Computed values

With collision-limit rate theory on PW6B95-D3(BJ)//ωB97X-D3(BJ), we obtain for the gas-phase ligand exchange ZrH2Cl2 + AlH3 → ZrH3Cl + AlH2Cl (remark: not checked against measurements; no saddle was found, and the real rate may be far lower; the pair may be trapped as a complex) a base-10 logarithm of an upper limit to the limiting high-pressure rate constant k_∞ in cm³ molecule⁻¹ s⁻¹ at 100 °C of -17.0, a base-10 logarithm of an upper limit to the limiting high-pressure rate constant k_∞ in cm³ molecule⁻¹ s⁻¹ at 200 °C of -15.2, a base-10 logarithm of an upper limit to the limiting high-pressure rate constant k_∞ in cm³ molecule⁻¹ s⁻¹ at 300 °C of -14.1 and a base-10 logarithm of an upper limit to the limiting high-pressure rate constant k_∞ in cm³ molecule⁻¹ s⁻¹ at 400 °C of -13.2. With harmonic transition-state theory on optB88-vdW//rev-vdW-DF2, we obtain for CH3OH* → CH3* + OH* on Rh(211) precovered with 5.6 Cl atoms/nm² (1.07 nm² cell) (remark: the same calculation in rev-vdW-DF2 missed its lab check on clean surfaces' barriers) a log₁₀ of the forward rate constant k_f (s⁻¹) at 200 °C of -7.5, a log₁₀ of the forward rate constant k_f (s⁻¹) at 300 °C of -4.0, a log₁₀ of the forward rate constant k_f (s⁻¹) at 400 °C of -1.6, a 300 °C reverse rate constant per site at unit coverages, log10(k/s⁻¹) of -2.4 and a log10 of the reactive sticking probability at 300 °C, assuming no blocking by the layer of -13.6. With r2SCAN, we obtain for a Si–Ge defect pair (SiAl–GeAl) in 2H-aluminum nitride (charge -2, Cs symmetry, atom: the defect's Si, with 4 N as neighbours) a highest local vibrational mode (LVM) frequency with only this atom allowed to move of 658 cm-1, a middle principal Einstein frequency of the atom with the rest of the lattice held fixed of 535 cm-1 and an Einstein-oscillator wavenumber ν̃_E for one atom vibrating along its axis of smallest force constant in an otherwise rigid lattice of 495 cm-1. With HSE06 on r2SCAN+rVV10 geometries, we obtain for wurtzite ZnO with Al on 4.17% of the cation sites and compensating vacancies on 2.08% of the cation sites (stress-free, one quasi-random Zn45Al2O48 cell, lowest unconstrained path found for polarization reversal in 48 formula units) (remark: not checked against measurements) a ΔE_sw (switching barrier) of 41.4 meV per formula unit. Calculations on a Zn atom (bonded to 5 O at 2.01 to 2.17 Å) in amorphous Ga-Zn oxide (Ga:Zn = 5:1) (defect-free, quenched sample 4) with r2SCAN (remark: such values missed their lab check; a learned potential made the glass) yield a QCC C_Q for Zn-67 of 14.8 MHz and an asymmetry η_Q of the quadrupole coupling tensor of 0.73. Calculations on Cr segregant at the Ti-terminated Ir(111)/TiN(111) coincidence interface (one solute atom per 1.02 nm², matched at 16:13 surface cells, rotated by 13.9°, TiN strained by 0.8% and 0.8%) with PBEsol (remark: not checked against measurements; an idealized interface, with no sites tried inside the TiN) yield a minimum segregation energy over all sites, relative to a substitutional site in bulk Ir (negative if bound) of 0.18 eV. Calculations on La on Hf's site next to a vacancy of O in HfZrO4 in Pc (polar orthorhombic phase, Hf and Zr in alternate (001) planes, charge 0, spin 1/2, on the O site with 2 Hf and 1 Zr at a mean 2.11 Å, about C1 symmetry, nucleus: O with 1 Hf at 2.10 Å, 2 Zr at 2.13 to 2.26 Å and 1 La at 2.49 Å, 5.95 Å from the atom with the most spin) with r2SCAN on HSE06 geometries (remark: the sign means little, as η is near 1) yield a ¹⁷O quadrupolar coupling constant C_Q of -1.37 MHz. Calculations on a N–C defect pair (NO–CO) in β-gallium oxide (charge +1, at a 3-fold site of O, C1 symmetry, local vibrational mode: the 2nd highest of 2) with PBEsol at r2SCAN's lattice (remark: its lab check passed, but had no case like this; may lie within the host's longitudinal optical band) yield a harmonic vibrational frequency of 804 cm-1. With r2SCAN ΔSCF on r2SCAN+rVV10 geometries, we obtain for an O atom (bonded to Mo, and to Ta of the surface) of intact adsorbed MoOCl4 on adsorbate-free cubic-phase TaN(100) with structural distortion (coverage 0.65 per nm²) (remark: its lab check passed, but had no case like this; the thin slab distorts; the surface is metastable, as it has a lower form; partly dissociated, with a bond stretched by over 18%; the slab is probably too thin, so it may be 0.4 eV off; at best metastable, as a reacted form is lower) an O 1s binding energy (referenced to the Fermi level, calibrated to one measured line) of 529.74 eV. With HSE06 ΔSCF on r2SCAN geometries, we obtain for a Ga atom (with a share of the trapped electrons; neighbours O at 1.88, 1.89 and 1.95 Å; nearest metal Zn at 2.46 Å; 1.91 Å from the defect) at an O vacancy (charge 0; the missing O was bonded to 1 Ga and 3 Zn; nearest metals Zn at 1.2 Å, Ga at 1.9 Å, Zn at 2.3 Å, Zn at 2.6 Å and Zn at 3.6 Å) in amorphous In-Ga-Zn-O (In:Ga:Zn = 2:1:2) (remark: not checked against measurements; a learned potential made the glass) a Ga 2p XPS binding energy shift vs. the mean over Ga atoms in the defect-free film of -0.81 eV. With r2SCAN+rVV10, we obtain for the etch step *AsH2 + *AsH → *As + AsH3(g) (AsH3 forming from AsH2 and a neighbouring AsH; once the site has reacted with 3 HBr) on clean GaAs(110) (1.35 nm² cell) (remark: not checked against measurements; the initial surface may have a lower form; the product's form varies between like surfaces) a ΔE_rxn (to separated products) of 1.40 eV and a ΔE_rxn to the adsorbed (pre-desorption) products of 0.37 eV. Calculations on the reaction Ru(acac)2(CO)2(g) → Ru(s) + 6 CH2CO(g) + H2(g) (acac: acetylacetonate) with rev-vdW-DF2 (remark: this method missed its lab check, putting depositions too far uphill) yield a reaction energy without zero-point or thermal corrections of 8.76 eV, a Gibbs free energy change at 200 °C for gaseous reactants and products each at 1 bar of 3.20 eV, a Gibbs free energy change at 300 °C for gaseous reactants and products each at 1 bar of 2.22 eV and a Gibbs free energy change at 400 °C for gaseous reactants and products each at 1 bar of 1.23 eV.